First-principles data

Q: What does BEEF-vdW + harmonic transition-state theory on rescaled rev-vdW-DF2 geometries and vibrations give for penetration of atomic chlorine into the silicon-terminated (10-12) surface of TaSi₂ (Cl coverage 1.0 atoms/nm², from the most stable surface site to the most stable subsurface site up to 2.15 Å deep) (remark: not checked against measurements; a host atom moved far off its site; the saddle leads to a state with a displaced host atom)?
A: The log10 of the rate constant in s⁻¹ (200 °C) is -63.0, the log10 of the rate constant in s⁻¹ (300 °C) is -49.8 and the log10 of the rate constant in s⁻¹ (400 °C) is -40.6.

Task: estimate the transition-state theory on r2SCAN+rVV10 result for the reaction Sn-O + H2O → Sn-OH + H-O of one molecule with one Sn-O bond in ZnSnO₃ with an amorphous structure (one Sn–O bond (2.02 Å, chosen for a low saddle-point energy), Sn under attack 5-fold coordinated by O, leaving O shared by 1 Zn and 2 Sn at 117° and 141° to the bond) (remark: not checked against measurements; a learned potential made the glass; other bonds change too; the search is unsure in glasses with a metal; includes the molecule's move from another atom, where it may react more easily; rough, as the saddle's unstable mode wasn't resolved; no tunnelling or back reaction).
Answer: log10 of the rate constant in s⁻¹ (once the molecule is beside the bond, 400 °C) 9.8 and log10 of the rate constant in s⁻¹ (once the molecule is beside the bond, 900 °C) 11.2

Task: estimate the RPBE + harmonic transition-state theory on rescaled rev-vdW-DF2 geometries and vibrations result for inward hopping of O at the Cu (111) facet (O_ads → O_sub for the weakest-bound of 3 adatoms per cell (5.9 atoms nm⁻²), minimum-energy sites, subsurface site taken within the first 2.15 Å, coadsorbates staying on the surface) (remark: not checked against measurements; rough, as the saddle is mainly a motion of other atoms; the saddle leads to a state with another adatom moved).
Answer: log10 of the rate constant in s⁻¹ (200 °C) -0.4, log10 of the rate constant in s⁻¹ (300 °C) 2.0 and log10 of the rate constant in s⁻¹ (400 °C) 3.7

Task: estimate the rev-vdW-DF2 + harmonic transition-state theory result for nitrogen in-diffusion at the stepped Rh(211) surface (N_ads → N_sub for the weakest-bound of 4 adatoms per cell (5.6 atoms nm⁻²), minimum-energy sites, subsurface site taken within the first 2.15 Å, coadsorbates staying on the surface) (remark: not checked against measurements; metastable, as a structure with two adatoms bonded lies lower).
Answer: log10 of the rate constant in s⁻¹ (200 °C) 1.2, log10 of the rate constant in s⁻¹ (300 °C) 3.2 and log10 of the rate constant in s⁻¹ (400 °C) 4.5

Task: estimate the r2SCAN+rVV10 + harmonic transition-state theory on rescaled rev-vdW-DF2 geometries and vibrations result for outward diffusion of B at the Al/Ru-terminated RuAl(110) surface (1.3 B atoms/nm², from its most stable site 2.15 to 4.3 Å deep to that up to 2.15 Å deep) (remark: not checked against measurements; the slab may have a lower magnetic state).
Answer: log10 of the rate constant in s⁻¹ (200 °C) 2.6, log10 of the rate constant in s⁻¹ (300 °C) 4.4 and log10 of the rate constant in s⁻¹ (400 °C) 5.7

Q: What does transition-state theory on r2SCAN+rVV10 give for the reaction Si-H + HBr → Si-Br + H2 of one molecule with one Si-H bond in hydrogenated amorphous silicon, with 10% H (modelled as H12Si108) (at one 1.5 Å bond picked as typical, with the attacked Si bonded to H at 1.50, Si at 2.33, Si at 2.35 and Si at 2.48 Å, and the leaving H to 1 Si) (remark: not checked against measurements; a learned potential made the glass; may be several orders of magnitude too high; no tunnelling or back reaction)?
A: The log10 of the rate constant in s⁻¹ (once the molecule is beside the bond, 25 °C) is 11.8.

Task: estimate the BEEF-vdW + harmonic transition-state theory on rescaled rev-vdW-DF2 geometries and vibrations result for N out-diffusion at the stepped Mo(321) surface (weakest-bound N_ads of 3 per cell (5.4 atoms nm⁻²), starting 2.15–4.3 Å below the surface and ending in the first 2.15 Å below it, both at minimum-energy sites, coadsorbates staying on the surface) (remark: not checked against measurements; a whole plane shifted sideways, so it may depend on the slab's size).
Answer: log10 of the rate constant in s⁻¹ (200 °C) 1.5, log10 of the rate constant in s⁻¹ (300 °C) 3.5 and log10 of the rate constant in s⁻¹ (400 °C) 4.9

Q: What does BEEF-vdW + harmonic transition-state theory on rescaled rev-vdW-DF2 geometries and vibrations give for C diffusing outward at the W(100) surface (1.2 at./nm² of C, subsurface-to-surface migration between the most stable sites, starting depth up to 2.15 Å) (remark: the same calculation in rev-vdW-DF2 missed its lab check)?
A: The log10 of the rate constant in s⁻¹ (200 °C) is 6.5, the log10 of the rate constant in s⁻¹ (300 °C) is 7.7 and the log10 of the rate constant in s⁻¹ (400 °C) is 8.5.

Task: estimate the RPBE + harmonic transition-state theory on rescaled rev-vdW-DF2 geometries and vibrations result for inward diffusion of H at the Al-terminated NiAl(100) surface (the most weakly bound atom of an adsorbed layer of 10.6 H atoms/nm² (7 per cell), with the others left on the surface, from its most stable site on the surface to that up to 2.15 Å deep, no tunneling) (remark: not checked against measurements).
Answer: log10 of the rate constant in s⁻¹ (200 °C) 5.4, log10 of the rate constant in s⁻¹ (300 °C) 6.7 and log10 of the rate constant in s⁻¹ (400 °C) 7.6

Task: estimate the transition-state theory on r2SCAN+rVV10 result for the reaction Si-O + H2 → Si-H + H-O of one molecule with one Si-O bond in amorphous SiOₓ with x = 1.5 (modelled as Si44O66) (at one 1.65 Å bond picked for a low product, with the attacked Si bonded to 2 O and 2 Si, and the leaving O to 2 Si at an angle of 153° to the bond) (remark: not checked against measurements; the glass is a bond-switching model; may be several orders of magnitude too high; no tunnelling or back reaction).
Answer: log10 of the rate constant in s⁻¹ (once the molecule is beside the bond, 25 °C) -21.4 and log10 of the rate per bond in s⁻¹ (in equilibrium with the gas at 1 bar, 25 °C) -28.5

Task: estimate the rev-vdW-DF2 + harmonic transition-state theory result for inward hopping of N at the Nb (110) facet (N coverage 1.6 atoms/nm², from the most stable surface site to the most stable subsurface site up to 2.15 Å deep) (remark: this method missed its lab check).
Answer: log10 of the rate constant in s⁻¹ (200 °C) -0.3, log10 of the rate constant in s⁻¹ (300 °C) 2.0 and log10 of the rate constant in s⁻¹ (400 °C) 3.6

Q: What does r2SCAN+rVV10 + harmonic transition-state theory on rescaled rev-vdW-DF2 geometries and vibrations give for inward hopping of O at the Ru (0001) facet (O_ads → O_sub for the weakest-bound of 9 adatoms per cell (15.7 atoms nm⁻²), minimum-energy sites, subsurface site taken within the first 2.15 Å, coadsorbates staying on the surface) (remark: not checked against measurements)?
A: The log10 of the rate constant in s⁻¹ (200 °C) is -41.2, the log10 of the rate constant in s⁻¹ (300 °C) is -31.7 and the log10 of the rate constant in s⁻¹ (400 °C) is -25.1.

Q: What does r2SCAN+rVV10 + harmonic transition-state theory on rescaled rev-vdW-DF2 geometries and vibrations give for H diffusing outward at the Pd(111) surface (outward hop (≤2.15 Å deep → surface) of the weakest-bound H from a 10.1 nm⁻² layer (6 per cell), most stable site to most stable site, other adatoms kept on the surface, no tunneling correction) (remark: not checked against measurements)?
A: The log10 of the rate constant in s⁻¹ (200 °C) is 11.7, the log10 of the rate constant in s⁻¹ (300 °C) is 11.8 and the log10 of the rate constant in s⁻¹ (400 °C) is 12.0.

Q: What does r2SCAN+rVV10 + harmonic transition-state theory on rescaled rev-vdW-DF2 geometries and vibrations give for inward diffusion of N at the Al-terminated γ-TiAl(110) surface (indices of the four-atom cell, the most weakly bound atom of an adsorbed layer of 4.4 N atoms/nm² (3 per cell), with the others left on the surface, from its most stable site on the surface to that up to 2.15 Å deep) (remark: not checked against measurements; the slab may have a lower magnetic state; the shallow and deep sites lie at nearly one depth)?
A: The log10 of the rate constant in s⁻¹ (200 °C) is 4.2, the log10 of the rate constant in s⁻¹ (300 °C) is 5.8 and the log10 of the rate constant in s⁻¹ (400 °C) is 6.9.

Q: What does transition-state theory on r2SCAN+rVV10 give for the reaction Si-O + H2S → Si-SH + H-O of one molecule with one Si-O bond in bridged organosilica glass (SiCOH) with 25% CH₂ and 75% O bridges (simulated as Si₃₂C₁₆O₄₈H₃₂) (a single typical 1.63 Å bond between the attacked Si (bound to 4 O) and the leaving O (bound to 2 Si, bond angle 144°)) (remark: not checked against measurements; the glass is a bond-switching model; may be several orders of magnitude too high; no tunnelling or back reaction)?
A: The log10 of the rate constant in s⁻¹ (once the molecule is beside the bond, 25 °C) is -35.8 and the log10 of the rate per bond in s⁻¹ (in equilibrium with the gas at 1 bar, 25 °C) is -35.8.

Q: What does BEEF-vdW + harmonic transition-state theory on rescaled rev-vdW-DF2 geometries and vibrations give for N out-diffusion at the stepped Ir(211) surface (nitrogen overlayer of 5.5 atoms/nm² (4 per cell), most loosely bound atom migrating from its most stable interstitial site in the top 2.15 Å to its most stable adsorption site, others left adsorbed) (remark: not checked against measurements)?
A: The log10 of the rate constant in s⁻¹ (200 °C) is 9.5, the log10 of the rate constant in s⁻¹ (300 °C) is 10.1 and the log10 of the rate constant in s⁻¹ (400 °C) is 10.6.

Q: What does transition-state theory on r2SCAN+rVV10 give for the reaction Si-N + HBr → Si-Br + H-N of one molecule with one Si-N bond in Si₂₈B₂₄N₅₄C₈H₁₀ model of amorphous SiBCN with 8 at.% hydrogen (one typical 1.67 Å Si–N bond, bonded neighbours: 3 N and 1 C for the target Si, 3 Si for the outgoing N, whose back-bonds lie at 124° and 140° to the bond) (remark: not checked against measurements; the glass is a bond-switching model; other bonds change too; this glass's gap and easiest reactions may be those of defects; the attacked bond doesn't fully break; no tunnelling or back reaction)?
A: The log10 of the rate constant in s⁻¹ (once the molecule is beside the bond, 400 °C) is 12.0, the log10 of the rate per bond in s⁻¹ (in equilibrium with the gas at 1 bar, 400 °C) is -46.8, the log10 of the rate constant in s⁻¹ (once the molecule is beside the bond, 900 °C) is 12.5 and the log10 of the rate per bond in s⁻¹ (in equilibrium with the gas at 1 bar, 900 °C) is -24.8.

Q: What does BEEF-vdW + harmonic transition-state theory on rescaled rev-vdW-DF2 geometries and vibrations give for inward diffusion of N at the Si-terminated (021) face of the C49 phase of TiSi₂ (axes a < c < b, 1.2 N atoms/nm², from its most stable site up to 2.37 Å deep to that 2.37 to 4.73 Å deep) (remark: not checked against measurements; the real surface would probably be partly covered by its own adatoms)?
A: The log10 of the rate constant in s⁻¹ (200 °C) is -3.4, the log10 of the rate constant in s⁻¹ (300 °C) is -0.5 and the log10 of the rate constant in s⁻¹ (400 °C) is 1.5.

Q: What does transition-state theory on r2SCAN+rVV10 give for the reaction Si-O + NH3 → Si-NH2 + H-O of one molecule with one Si-O bond in Zn₂SiO₄ with an amorphous structure (attack at Si with 4 O nearest neighbors, breaking a typical 1.63 Å bond to O, which has 1 Si and 2 Zn neighbors and bond angles of 124° and 129° with that bond) (remark: not checked against measurements; a learned potential made the glass; other bonds change too; may be several orders of magnitude too high; the search is unsure in glasses with a metal; includes the molecule's move from another atom, where it may react more easily; the attacked bond doesn't fully break; no tunnelling or back reaction)?
A: The log10 of the rate constant in s⁻¹ (once the molecule is beside the bond, 25 °C) is -13.8.

Task: estimate the rev-vdW-DF2 + harmonic transition-state theory result for H migration toward the interior of CoSi₂ at its Co/Si-terminated (110) facet (most weakly bound H of a 9.9 atoms/nm² adlayer (8 per cell), others left on the surface, from its most stable surface site to the most stable site up to 2.15 Å deep, no tunneling) (remark: not checked against measurements; metastable, as a structure with another adatom moved lies lower; rough, as the saddle is mainly a motion of other atoms; the saddle leads to a state with another adatom moved).
Answer: log10 of the rate constant in s⁻¹ (200 °C) -0.1, log10 of the rate constant in s⁻¹ (300 °C) 2.2 and log10 of the rate constant in s⁻¹ (400 °C) 3.9

Q: What does rev-vdW-DF2 + harmonic transition-state theory give for penetration of atomic chlorine into the aluminum-terminated (110) surface of Al₃Ta (1.4 Cl·nm⁻², most stable surface site → most stable 2.15–5 Å subsurface site) (remark: not checked against measurements; rough, as the saddle is mainly a motion of other atoms; the saddle leads to a state with a displaced host atom)?
A: The log10 of the rate constant in s⁻¹ (200 °C) is -60.6, the log10 of the rate constant in s⁻¹ (300 °C) is -48.0 and the log10 of the rate constant in s⁻¹ (400 °C) is -39.1.

Q: What does r2SCAN+rVV10 + harmonic transition-state theory on rescaled rev-vdW-DF2 geometries and vibrations give for outward diffusion of S at the Ti(0001) surface (1.9 S atoms/nm², from its most stable site 2.15 to 4.3 Å deep to that up to 2.15 Å deep) (remark: not checked against measurements; magnetic, but relaxed without spin)?
A: The log10 of the rate constant in s⁻¹ (200 °C) is -5.5, the log10 of the rate constant in s⁻¹ (300 °C) is -2.3 and the log10 of the rate constant in s⁻¹ (400 °C) is 0.0.

Task: estimate the rev-vdW-DF2 + harmonic transition-state theory result for outward transport of carbon atoms at the ScSi (010) facet terminated by scandium (axes c < a < b, 1.7×10¹⁴ C atoms/cm², most stable site 0–2.15 Å deep → most stable site on the surface) (remark: not checked against measurements; a host atom moved far off its site; run without spin, though it may be magnetic).
Answer: log10 of the rate constant in s⁻¹ (200 °C) -1.7, log10 of the rate constant in s⁻¹ (300 °C) 0.8 and log10 of the rate constant in s⁻¹ (400 °C) 2.5

Q: What does transition-state theory on r2SCAN+rVV10 give for the reaction S-S + CH3OH → S-OCH3 + H-S of one molecule with one S-S bond in GeS₂ with an amorphous structure (typical single bond, r = 2.05 Å, attacked S (1 S, 1 Ge), leaving S (1 S, 1 Ge, 101° to the bond)) (remark: not checked against measurements; a learned potential made the glass; may be several orders of magnitude too high; the highest of 2 saddles; no tunnelling or back reaction)?
A: The log10 of the rate constant in s⁻¹ (once the molecule is beside the bond, 25 °C) is -30.7 and the log10 of the rate per bond in s⁻¹ (in equilibrium with the gas at 1 bar, 25 °C) is -35.6.